Simulation summary

LAK gives Co2NiSi2 (P3m1, trigonal) (on the lattice of NiCo2Ge2) a computed band gap of 0.00 eV.